1. Fe6 Ge4 Si2 Ti1 (P6/mmm), under uniaxial strain of +3% in the [1-100] direction, other dimensions fixed: DFT-PBEsol (remark: doubtful) average DOS within approximately ±0.4 eV of the Fermi level 0.978 states/eV per atom, largest local magnetic moment (spin contribution) 1.469 μ_B, energy relative to the unstrained structure 10.77 meV atom⁻¹, uniaxial stress (tension positive) 8.761 GPa
2. Mg2 Mn1 N3 (P-1), -1% uniaxial strain parallel to [001]: DFT-PBEsol magnetic moment 0.0 Bohr magnetons per atom
3. CH8N4O4S (P-1), at a pressure of 2 GPa: PET-OMat-S+D3(BJ) (machine-learned potential) atomic volume 8 A^3/atom
4. I5 In4 Tl1 (R-3m): PBEsol0 lowest optical phonon frequency at Γ (imaginary shown as negative) 23.82 cm-1